crystal  space group  system  functional  calculated Eg^dir [eV]  lab value
rhombohedral BaTiO3  -  -  hybrid DFT (HSE06)  4.335  BaTiO3 (tetragonal, P4mm): smallest direct gap 3.05 eV (single crystal, 298 K, from k^2 extrapolation, optical absorption edge)
Mo2STe3  Imm2  +1% biaxial strain in the (010) plane  optB88-vdW  0.298  -
CaCdAsI  Pmm2, no. 25  pressure: 1 GPa  AM05  1.495  -
LuAlSi2O7  C2/c, no. 15  cell parameters taken from LuScSi2O7  hybrid DFT (HSE06)  5.637  -
LuScTa2O8  P2, no. 3  -  r2SCANh  5.584  -
Ca3Ga2O5Cl2  I4/mmm, no. 139  under uniaxial strain of +2% in the [110] direction, other dimensions fixed  r2SCAN+rVV10  3.753  -
Sn7ZnO8  Cm, no. 8  +2% uniaxial deformation along [100]  HSE06@PBE  1.317  -
NaAgClBr  R3m  +3% biaxial strain in the (0001) plane  HSE06@PBE  3.597  -